Simulation summary

r2SCAN meta-GGA gives an O atom (bonded to 2 In and 2 Zn; 2.71 Å from the defect) at interstitial H (charge +1; as a hydroxyl; nearest metals In at 2.4 Å, In at 2.6 Å, Zn at 2.8 Å, In at 2.8 Å and In at 2.8 Å) in In-Zn-O in the amorphous phase (In:Zn at. ratio 5:1) (remark: such values missed their lab check; a learned potential made the glass; the sign means little, as η is near 1) a NQCC C_Q for ¹⁷O of 3.51 MHz and an asymmetry parameter η of the electric field gradient tensor of 0.99.